Simulation summary

formula & symmetry & system & method & remark & result \\
\hline
TaCoPtAl & Pmma, no. 51 & - & PBEsol & doubtful: the average over energy may be far from the value at the Fermi level itself, and can even change the other way & density of states within about 0.4 eV of the Fermi level 0.768 states/eV per atom \\
Co$_{2}$AgSn & P4/mmm, no. 123 & - & MS0 & - & density of states within about 0.4 eV of the Fermi level 0.612 states/eV per atom; spin polarisation near the Fermi level -40.97 %; largest spin moment on one atom 1.516 μB \\
Ag$_{2}$Cd$_{2}$InGa & Pm, no. 6 & - & SCAN+rVV10 & - & density of states within about 0.4 eV of the Fermi level 0.296 states/eV per atom \\
Fe$_{6}$AlGa & Pmmm, no. 47 & m/n superlattice, m = 3, n = 3 & TASK & - & density of states within about 0.4 eV of the Fermi level 0.673 states/eV per atom; spin polarisation near the Fermi level -56.82 %; largest spin moment on one atom 2.685 μB \\
ZrMnCoSn & F-43m, no. 216 & - & PBEsol+SOC & - & density of states within about 0.4 eV of the Fermi level 0.922 states/eV per atom \\
Zr3N & R-3c & - & SCAN+rVV10 & - & density of states within about 0.4 eV of the Fermi level 0.745 states/eV per atom \\
HfZrTi$_{2}$Ge$_{8}$ & Pmm2, no. 25 & m/n superlattice, m = 2, n = 2 & LDA & doubtful: the k-mesh, or the interpolation on it, may be too coarse & density of states within about 0.4 eV of the Fermi level 0.347 states/eV per atom \\
L10 TiIr & - & - & TPSS & - & density of states within about 0.4 eV of the Fermi level 0.933 states/eV per atom \\
V$_{3}$Mo$_{3}$Si$_{2}$ & R-3, no. 148 & m/n superlattice, m = 2, n = 2 & r²SCAN & - & density of states within about 0.4 eV of the Fermi level 0.470 states/eV per atom \\
SnSi$_{4}$C & Cm, no. 8 & - & TASK & - & density of states within about 0.4 eV of the Fermi level 0.110 states/eV per atom \\
LaCoIn$_{2}$Bi & P4/mmm, no. 123 & - & MVS & - & density of states within about 0.4 eV of the Fermi level 0.711 states/eV per atom \\
Co$_{6}$NiPt & P4/mmm, no. 123 & m/n superlattice, m = 2, n = 2 & PBEsol & - & density of states within about 0.4 eV of the Fermi level 1.131 states/eV per atom; spin polarisation near the Fermi level -62.58 %; largest spin moment on one atom 1.723 μB \\
NiGe$_{2}$ & Pnnm, no. 58 & - & HISS & - & density of states within about 0.4 eV of the Fermi level 0.237 states/eV per atom \\
TlCuO$_{2}$ & P6$_{3}$/mmc, no. 194 & - & r²SCAN & - & density of states within about 0.4 eV of the Fermi level 0.598 states/eV per atom \\
Pt$_{2}$Rh$_{2}$CuAl$_{3}$ & Pmmm, no. 47 & m/n superlattice, m = 1, n = 1 & optB88-vdW & - & density of states within about 0.4 eV of the Fermi level 0.277 states/eV per atom \\
Pd6AlIn & Fm-3m & 1 + 1 superlattice & r²SCAN & - & density of states within about 0.4 eV of the Fermi level 0.702 states/eV per atom \\
FeCo3Ga2 & Cmmm & - & SCAN+rVV10 & - & density of states within about 0.4 eV of the Fermi level 0.497 states/eV per atom; spin polarisation near the Fermi level -15.77 %; largest spin moment on one atom 2.974 μB \\
TaNbS & P4mm, no. 99 & m/n superlattice, m = 1, n = 1 & GAM & - & density of states within about 0.4 eV of the Fermi level 0.543 states/eV per atom \\
Ta$_{6}$GaPt & Pm-3, no. 200 & - & LDA (VWN) & - & density of states within about 0.4 eV of the Fermi level 1.105 states/eV per atom \\
PdCu4Au2 & P-4m2 & - & PBEsol & - & density of states within about 0.4 eV of the Fermi level 0.309 states/eV per atom \\
Hf$_{2}$Nb$_{2}$C$_{2}$SeS & P-6m2, no. 187 & m/n superlattice, m = 1, n = 1 & r2SCAN+rVV10 & - & density of states within about 0.4 eV of the Fermi level 0.352 states/eV per atom \\
Sn$_{4}$S$_{4}$Se$_{3}$Te & P3m1, no. 156 & - & HSE06+D3(BJ) & - & density of states within about 0.4 eV of the Fermi level 0.120 states/eV per atom \\
Fe$_{2}$InS$_{2}$ & I4/mmm, no. 139 & - & LDA & - & density of states within about 0.4 eV of the Fermi level 0.430 states/eV per atom \\
HfCu3 & Pm-3m & - & PBEsol+SOC & - & density of states within about 0.4 eV of the Fermi level 0.972 states/eV per atom \\